Simulation summary

| Compound | System | Method | Remark | Hf 4f7/2 binding energy shift relative to the substrate peak [eV] |
|---|---|---|---|---|
| hydroxylated monoclinic HfO2(001), with 7.6 bridging OH per nm² | surface Hf atom (bonded to 6 O, and to Cl of the adsorbate; 1.1 Å below the adsorbate-free surface's top heavy atom) beside reacted HCl (split into Cl (on Hf) and H (on O)), coverage 0.95 per nm² | HSE06 ΔSCF on r2SCAN+rVV10 geometries | its lab check passed, but had no case like this; other products may be lower; less sure for a transition metal in a compound | 0.45 |